## fluorinated wurtzite ZnO(10-10), with 11.9 F per nm², surface Zn atom (bonded to 3 F and O, and to Cl of the adsorbate; 1.4 Å below the adsorbate-free surface's top heavy atom) beside reacted AlCl3 (split into AlCl2 (on F and O) and Cl (on Zn)), coverage 0.75 per nm²
PBEsol ΔSCF on r2SCAN+rVV10 geometries results
remark: its lab check passed, but had no case like this; the surface is metastable, as it has a lower form; its calibration, in a metal, may not carry over; other products may be lower
Zn 2p3/2 binding energy (referenced to the vacuum level of the adsorbate-free surface, calibrated to one measured line): 1028.34 eV

## SiH(OH)2-SiH3 + HF2⁻ + NH4⁺ (aqueous Si–Si cleavage, Si cluster model), microsolvated by 3 additional H2O, c(preassociated etchant) = 1 mol/L, associative path
ωB97M-V/SMD//B3LYP-D4 results
remark: this method missed its lab check
electronic energy of the post-reaction complex with respect to the separated reactants: -171.0 kJ mol⁻¹